SrMgS2 in P4/mmm was studied in PBEsol, where its elastic Debye temperature equals 405.1 K.
Within PBEsol, Mg4N2ClI in R-3m is found to have an elastic Debye temperature of 473.1 K.
GaPt2Ca2 in Immm, #71 was studied in HSE06, where its elastic Debye temperature equals 256.2 K.
ZnCuIrSr in R3m, #160 was studied in PBEsol, where its elastic Debye temperature equals 233.0 K.
Within r²SCAN, In2GdRbI6 in R3, #146 is found to have an elastic Debye temperature of 61.02 K.
Within PBEsol, BiLaNa2Te4 in P2/m, #10 is found to have an elastic Debye temperature of 172.3 K.
MgSc2Sn in P4/mmm was studied in PBEsol, where its elastic Debye temperature equals 359.6 K.
Within PBEsol, Na6OS2 in P-3m1, #164 is found to have an elastic Debye temperature of 397.9 K.
CuSbS in Pmn2_1, #31 was studied in HSE06, where its elastic Debye temperature equals 222.3 K.
Zn3CdRh2 in Cmmm, #65 was studied in PBEsol, where its elastic Debye temperature equals 334.5 K.
Within SOGGA, TiAgLiMgSe4 in I-4, #82 is found to have an elastic Debye temperature of 165.5 K.
Within HSE06, Al3PdSr2 in P-6m2, #187 is found to have an elastic Debye temperature of 245.1 K.